Simulation summary

Crystal & System & Method & Remark & Mo 3d5/2 core-level binding energy relative to E$_F$ (calibrated against one experimental peak) [eV] & Mo 3d5/2 core-level shift with respect to the substrate line [eV] \\
\hline
clean (110) surface of molybdenum & surface Mo atom (bonded to 10 Mo, and to 2 C and Co of the adsorbate; 0.1 Å below the adsorbate-free surface's top heavy atom; one of 2 alike) beside intact adsorbed dicobalt hexacarbonyl tert-butylacetylene, coverage 0.65 × 10¹⁴ cm⁻² & RPBE ΔSCF on r²SCAN+rVV10 geometries & its lab check passed, but had no case like this; partly dissociated, with a bond stretched by over 18% & 227.41 & -0.49 \\